MGGAC gives BeCdZn2S4 [R3m] (-3% biaxial strain in the (0001) plane) a calculated smallest direct gap of 2.466 eV.
HSE06 gives RbTlIn2Cl4 [P2/m] (+1.2% biaxial strain in the (010) plane) a calculated smallest direct gap of 2.916 eV.
HSE06 gives NaLa2CsTe4 [P2/m] a calculated smallest direct gap of 2.215 eV.
HSE06 predicts that Mg3BeSTe3 [R3m] has a calculated smallest direct gap of 2.681 eV, a hole mass (harmonic mean over directions) of 0.547 m_e, a shear modulus (Hill average) of 19.46 GPa, a Young's modulus (Hill average) of 51.25 GPa, an elastic constant C11 of 77.21 GPa and an elastic constant C12 of 37.20 GPa.